DFT results

crystal  symmetry  system  method  remark  p-orbital spin population in the atom's PAW sphere [electrons]
monoclinic HfO2  No. 14  Sc-Y pair (ScHf–YHf), charge -1, spin 1/2, about C1 symmetry, nucleus: O with 1 Sc at 2.15 Å and 2 Hf at 2.17 to 2.22 Å, with the most spin  hybrid DFT (HSE06)  this charge is never the stable one  0.649